Computed values

Ti4SnSi7 in #2 by DFT-r2SCAN -> density 4.65 g/cm³, energy above competing phases 120 meV/atom, cohesive energy 4.98 eV/atom, states at Fermi level 0.26 per eV per atom